With r2SCAN meta-GGA, we obtain for the sodium silicide Na3Si17 (#227) a volume of 20 Å³ per atom.
Calculations on beta-P4Ru with B3LYP yield a formation energy of -0.5 eV per atom.
Calculations on ScAg2 intermetallic (#139) with r²SCAN+D3 yield a formation energy of -0.3 eV per atom.
Calculations on chalcopyrite As2GeZn with B3LYP yield a Debye temperature of 329 K. When As2GeZn (I-42d) is measured, the Debye temperature is 263 K (from elastic constants).
Calculations on the barium mercury sulfide Ba2HgS5 (#62) with BLYP yield a calculated least direct gap of 1.55 eV.
Calculations on CeIr2 intermetallic (#227) with PBE0 yield a net magnetic moment of 0.3 μB per atom.
With B3LYP, we obtain for Magnéli phase O7Ti4 a calculated band gap of 1.8 eV. As measured, O7Ti4 (phase not stated) has an optical gap of 0.25 eV (low-temperature phase, approximate, optical absorption onset).
With DFT (PBEsol), we obtain for alpha-As2Te3 (#12) an elastic constant C33 of 51.2 GPa, an elastic constant C44 of 45.8 GPa and an elastic constant C66 of 16.7 GPa.